DFT results

At the r²SCAN level, Al2SnO4 (space group Ama2) shows an elastic modulus c44 of 14.0 GPa, an elastic modulus c55 of 51.0 GPa and an elastic modulus c66 of 36.2 GPa. According to r²SCAN+U, V4OF11 (space group P1) has an elastic modulus c24 of -11.8 GPa, an elastic modulus c25 of -1.2 GPa, an elastic modulus c26 of 4.7 GPa, an elastic modulus c34 of -17.2 GPa, an elastic modulus c35 of -0.4 GPa and an elastic modulus c36 of -0.7 GPa. According to r²SCAN, Y2Ni2Al (space group C2/c) has an elastic modulus c46 of 1.0 GPa. According to r²SCAN, LaZn2Al2 (space group I4/mmm) has an elastic modulus c11 of 147 GPa, an elastic modulus c12 of 31.4 GPa, an elastic modulus c13 of 62.4 GPa, an elastic modulus c33 of 122 GPa, an elastic modulus c44 of 72.2 GPa and an elastic modulus c66 of 56.7 GPa. At the r²SCAN level, Ag2Cr2SbS6 (space group C2/m) shows an elastic modulus c11 of 110 GPa, an elastic modulus c12 of 28.2 GPa, an elastic modulus c13 of 26.1 GPa, an elastic modulus c22 of 102 GPa, an elastic modulus c23 of 24.5 GPa and an elastic modulus c33 of 147 GPa. According to r²SCAN, CuGeSbO5 (space group C2/c) has an elastic modulus c44 of 56.5 GPa, an elastic modulus c55 of 79.5 GPa, an elastic modulus c66 of 54.0 GPa, an elastic modulus c15 of 42.5 GPa, an elastic modulus c25 of 45.5 GPa and an elastic modulus c35 of -3.2 GPa. According to r²SCAN, Sc6CrO12 (space group R-3) has an elastic modulus c15 of 31.4 GPa. At the r²SCAN level, BiInWO6 (space group P-31c) shows an elastic modulus c11 of 262 GPa, an elastic modulus c12 of 136 GPa, an elastic modulus c13 of 96.8 GPa, an elastic modulus c33 of 141 GPa, an elastic modulus c44 of 66.6 GPa and an elastic modulus c15 of 16.7 GPa.